Compound	Symmetry	System	Theory	Remark	Result
LiAg3Ge2O6	P2_1	-	r2SCAN	-	highest Gamma-point phonon wavenumber of the calculated cell 815.6 1/cm
WRhO4	Cmmm	on the lattice of WCrO4	PET-OMat-S (machine-learned potential)	doubtful: it relaxed to a cell whose proportions differ from the given one's by over 8%	highest Gamma-point phonon wavenumber of the calculated cell 791.4 1/cm
KRb2Sc3Te6	Cm	-	r2SCAN	-	highest Gamma-point phonon wavenumber of the calculated cell 240.2 1/cm; alloy formation enthalpy from the R3m parent compounds RbScTe2 and KScTe2 2.250 meV per atom
Al2Se5	I4/m	-	r2SCAN	-	highest Gamma-point phonon wavenumber of the calculated cell 415.6 1/cm
CsRb3TeSe	I212121	-	LDA	-	highest Gamma-point phonon wavenumber of the calculated cell 107.5 1/cm
ordered Cd0.25Zn0.75Te0.5Se0.5	Amm2	-	HSE06	-	highest Gamma-point phonon wavenumber of the calculated cell 188.6 1/cm
Mg2Cd3ZnO6	C2	-	r2SCAN+D3(BJ)	-	highest Gamma-point phonon wavenumber of the calculated cell 649.5 1/cm; alloy formation enthalpy from the P-4m2 parent compounds Mg5ZnO6 and Cd5ZnO6 3.853 meV per atom
ordered Rb0.6Na0.2Li0.2I	Imm2	-	HSE06	-	highest Gamma-point phonon wavenumber of the calculated cell 270.6 1/cm; alloy formation enthalpy from the Immm parent compounds Rb3Li2I5 and Rb3Na2I5 5.978 meV per atom
MgMnAl	Pmmm	-	HSE06	doubtful	highest Gamma-point phonon wavenumber of the calculated cell 347.2 1/cm
Co9AlGa2	Immm	-	SevenNet-0 (machine-learned potential)	-	highest Gamma-point phonon wavenumber of the calculated cell 313.4 1/cm; alloy formation enthalpy from the Fm-3m parent compounds Co3Al and Co3Ga -5.562 meV per atom
Ca2Br3F	Pn-3m	-	PET-MAD-S 1.6 (machine-learned potential)	-	highest Gamma-point phonon wavenumber of the calculated cell 259.4 1/cm
SrPdFeGe2	F222	-	r2SCAN	doubtful	highest Gamma-point phonon wavenumber of the calculated cell 220.1 1/cm
RbNbF3	Pm-3m	-	PBEsol	doubtful: the cells may be in different spin or electronic states, so their differences needn't come from the stated change	highest Gamma-point phonon wavenumber of the calculated cell 468.1 1/cm
Sr2SbAsH2	Pm	-	rev-vdW-DF2	-	highest Gamma-point phonon wavenumber of the calculated cell 1777 1/cm
ordered Mo0.25W0.75O3	Pm	-	PET-OMAD-S (machine-learned potential)	-	highest Gamma-point phonon wavenumber of the calculated cell 1022 1/cm
WSSe	Cm	-	PET-MAD-S 1.6+D3(BJ) (machine-learned potential)	-	highest Gamma-point phonon wavenumber of the calculated cell 401.8 1/cm